Simulation summary

Crystal & Functional & Remark & Atomic charge of Fe by Bader partitioning, total charge 0 [e] & Total spin magnetisation (q = -1) [μB] & Nearest-neighbor distance of the Fe atom (to P) in the -1 charge state [Å] & Atomic charge of Fe by Bader partitioning, total charge -1 [e] \\
\hline
Fe adatom on free-standing monolayer phosphorene & HSE & the same atoms are lower as another defect; such sites, shapes and spins missed their lab check & 0.86 & 3 & 2.33 & 0.61 \\